Task: estimate the r²SCAN result for SnMnRu2(100) surface (Fm-3m, No. 225) (outermost layer MnSn, subsurface 2 Ru).
Answer: work function φ 3.59 eV

Task: estimate the r²SCAN result for Al3CuCo2Zr3(11-20) surface (P-62m, No. 189) (outermost layer 2 Zr, subsurface Al).
Answer: work function φ 3.81 eV

Task: estimate the r²SCAN result for Sn2La6Si(011) surface (Amm2, No. 38) (outermost layer La, subsurface Si).
Answer: work function φ 2.52 eV

Q: What does r²SCAN give for the (110) surface of Y4Mg2C (Cmmm) (ending in half a plane of Mg over Y)?
A: The work function φ is 3.17 eV.

Q: What does r²SCAN give for Zr2HfSi2(100) surface (P4/mbm, No. 127) (outermost layer Si, subsurface Zr)?
A: The work function φ is 3.97 eV.

Q: What does r²SCAN+rVV10 give for the (010) facet of LaCrSb3 (lanthanum chromium triantimonide) (Pbcm, No. 57) (outermost layer a half-occupied layer of La2Sb2, subsurface 2 Cr)?
A: The work function φ is 3.90 eV.

Q: What does r²SCAN give for In5S7(101) surface (C2/m, No. 12) (outermost layer S, subsurface S and S)?
A: The work function φ is 5.08 eV.

Task: estimate the r²SCAN result for Zn4RhSc(111) surface (F-43m, No. 216) (outermost layer Sc, subsurface Zn).
Answer: work function φ 3.65 eV

Q: What does r²SCAN give for IrCo3Sc2(01-12) surface (R-3m, No. 166) (outermost layer a half-occupied layer of Co, subsurface Sc)?
A: The work function φ is 3.82 eV.

Task: estimate the r²SCAN result for Sc2AsSe(10-11) surface (R-3m, No. 166) (outermost layer a half-occupied layer of Se, subsurface Sc).
Answer: work function φ 3.75 eV

Q: What does r²SCAN give for Al3Tb2Si2(010) surface (C2/m, No. 12) (outermost layer Al3Tb2Si2, subsurface Al3Tb2Si2)?
A: The work function φ is 3.90 eV.

Task: estimate the r²SCAN result for the (01-12) surface of Ba3CaIr2O9 (P-3m1) (ending in half a plane of O over BaIr).
Answer: work function φ 3.88 eV

Task: estimate the r²SCAN result for Cu9BaGe4(001) surface (I4/mcm, No. 140) (outermost layer Ba, subsurface 2 Cu).
Answer: work function φ 2.00 eV

Task: estimate the r²SCAN result for RhLaAs(112) surface (I41md, No. 109) (outermost layer Rh, subsurface La).
Answer: work function φ 3.42 eV

Task: estimate the r²SCAN result for CoFeCrGe(101) surface (Imm2, No. 44) (outermost layer Cr, subsurface Co).
Answer: work function φ 3.54 eV

Task: estimate the r²SCAN result for the (10-11) surface of Dy2AuAl6Si4 (R-3m) (ending in Dy over Al).
Answer: work function φ 3.72 eV

Q: What does r²SCAN give for the (100) surface of cubic perovskite BaMoO3 (Pm-3m) (ending in BaO over MoO2)?
A: The work function φ is 1.03 eV.

Task: estimate the r²SCAN result for Ga2FeHf6(0001) surface (P-62m, No. 189) (outermost layer a half-occupied layer of Hf3Fe, subsurface Hf3Ga2).
Answer: work function φ 3.35 eV

Task: estimate the r²SCAN result for In2PtCa(001) surface (Cmcm, No. 63) (outermost layer In, subsurface CaPt).
Answer: work function φ 4.11 eV

Task: estimate the r²SCAN result for orthorhombic Al6Mn(001) surface (outermost layer a half-occupied layer of Al, subsurface 2 Al).
Answer: work function φ 4.32 eV

Task: estimate the r²SCAN result for the (112) facet of LaAlGe (lanthanum aluminum germanide) (I41md, No. 109) (outermost layer Al, subsurface La).
Answer: work function φ 3.76 eV

Task: estimate the r²SCAN result for CaAs2(10-2) surface (P21/m, No. 11) (outermost layer As, subsurface Ca, As and As).
Answer: work function φ 3.55 eV

Q: What does r²SCAN give for AuCu4Er(100) surface (F-43m, No. 216) (outermost layer a half-occupied layer of Au, subsurface 2 Cu)?
A: The work function φ is 4.48 eV.

Task: estimate the r²SCAN result for CuLa3N3(001) surface (P4/mmm, No. 123) (outermost layer LaN, subsurface LaN and Cu).
Answer: work function φ 1.40 eV